Formula & Symmetry & Case & Theory & Remark & Result \\
\hline
Si(111), with one H on each top Si atom, then modified (H replaced by Cl: 7.8 per nm²) & - & recoil ejection of SiCl from the surface, kick along the outward normal to the group SiCl as a whole, which has 3 Si-Si bonds to the surface and whose Si lies 2.06 Å below the highest atom, 1.15 nm² cell at 0 K, one trajectory after a recoil of 8.435 eV & r²SCAN molecular dynamics & - & rise of the SiCl (at 10.16 fs) 0.51 Å; rise of the SiCl (at 21.43 fs) 1.01 Å; rise of the SiCl (at 36.61 fs) 1.55 Å; rise of the SiCl (at 53.55 fs) 2.02 Å; rise of the SiCl (at 78.44 fs) 2.55 Å; rise of the SiCl (at 106.33 fs) 3.02 Å \\
AsIn & P6$_{3}$mc & Holt-type inversion domain boundary on (10$\bar{1}$0), after in-plane rigid-body translation from the ideal configuration & r²SCAN & - & expansion normal to the fault 0.078 Å \\
gaseous HfOBr & - & name: bromooxohafnium & ωB97M-V//ωB97X-D3(BJ) & - & Hf 6s share of the orbital emptied by vertical ionization 62 %; Hf 5d share of the orbital emptied by vertical ionization 24 %; share of the orbital emptied by vertical ionization that lies outside the free atoms' occupied shells 10 %; root-mean-square radius of the orbital emptied by vertical ionization 1.8 Å \\
Al(CH$_{3}$)$_{2}$I/Mo(321) adsorption system & - & - & RPBE//rev-vdW-DF2 & the same calculation in rev-vdW-DF2 missed its lab check; some starts fell apart, so it may be short-lived & adsorption energy (negative if bound) -1.72 eV; formation energy (against Al(s), CH4(g), HI(g) and H2(g)) -1.38 eV \\
rock salt Al0.67Sc0.33N with Hf on 6.25% of the cation sites and compensating vacancies on 2.08% of the cation sites & - & stress-free, one quasi-random Al28Sc16Hf3N48 cell & r²SCAN+rVV10 & this method missed its lab check & energy relative to the wurtzite phase 51.9 meV per formula unit \\
tetragonal F$_{2}$Mg & - & $\mathrm{Sb_{Mg}}$ center, dopant-favourable growth limit, (Δμ_Sb, Δμ_Mg) = (0, -4.9) eV with respect to the elements & r²SCAN with HSE06 band edges & an unsure finite-size correction; not checked against measurements & formation energy with Fermi level at valence band top (charge +3) -7.05 eV; formation energy with Fermi level at valence band top (charge +2) -5.22 eV; formation energy with Fermi level at valence band top (charge -3) 29.05 eV; formation energy with Fermi level at valence band top (charge -4) 38.76 eV; formation energy with Fermi level at valence band top (charge -5) 48.85 eV \\
gas-phase reaction SnMe3(OH) → SnMe2(OH) + Me & - & - & PBE0-D3(BJ) & - & bond dissociation enthalpy at 298 K 278.5 kJ/mol; reaction entropy at 298 K and 1 bar 156 J/(mol K) \\
amorphous InGaZnO4 & - & O atom (bonded to 1 In, 1 Ga and 1 Zn; 2.93 Å from the defect) at interstitial H (charge -1; as a hydroxyl; nearest metals In at 2.4 Å, Zn at 2.5 Å, Ga at 2.6 Å, Zn at 2.9 Å and In at 3.0 Å) & r²SCAN & such values missed their lab check; a learned potential made the glass; the structure isn't a minimum in HSE06; it may ionize in a larger cell; metals trap two of the electrons, and in HSE06 such forms are almost never as stable as charge +1 & quadrupole coupling C_Q of ¹⁷O 5.43 MHz; field-gradient asymmetry η 0.41 \\
hydroxylated m-HfO$_{2}$($\bar{1}$11) with terminal and bridging OH coverages of 2.3 and 2.3 nm⁻² & - & C atom (bonded to 2 C and Si) of intact adsorbed SiPh(OMe)3, at a coverage of 0.76/nm² & r²SCAN ΔSCF on r²SCAN+rVV10 geometries & its lab check passed, but had no case like this & core-level C 1s binding energy (from the vacuum level of the adsorbate-free surface, calibrated to one measured line) 288.73 eV \\
the gas-phase ligand exchange RuCl2(CO)3 + Si2H6 → RuHCl(CO)3 + SiH3SiH2Cl & - & - & ωB97X-D3(BJ) & - & Ru-H distance (new bond in the first product) 1.54 Å; Ru-H Mayer bond order (new bond in the first product) 0.92; Hirshfeld charge on the Ru in the first product 0.27 e; Si-Cl distance (new bond in the second product) 2.06 Å; Si-Cl Mayer bond order (new bond in the second product) 1.11; Hirshfeld charge on the Si at the reaction site in the second product 0.25 e \\
W atom occupying an Zr site in amorphous Zr$_{41}$Si$_{11}$N$_{48}$ & - & site average & r²SCAN & not checked against measurements; a learned potential made the glass & substitution energy (against bulk W and bulk Zr) 3.20 eV \\
one Mo atom on free-standing monolayer 1H-MoS2 with a 21.8° tilt boundary of pentagons and heptagons, with S-S bonds & - & where it lands, in a periodic sheet of 120 atoms & r²SCAN+rVV10 & the cell has a second, opposite boundary; the spin state depends on the k-mesh & highest filled level relative to the vacuum (on the atom's side) -5.51 eV; lowest empty level relative to the vacuum (on the atom's side) -5.43 eV \\